DFT results

1. YWN3 (Pmc21): DFT (r2SCAN) cohesive energy with spin-orbit coupling 6.38 eV/atom
2. FrCo(SO4)2 (P-1): r2SCAN+U mean Bader basin volume (Fr) 40.9 Å³, mean Bader basin volume (Co) 7.6 Å³, mean Bader basin volume (S) 3.5 Å³, mean Bader basin volume (O) 15.5 Å³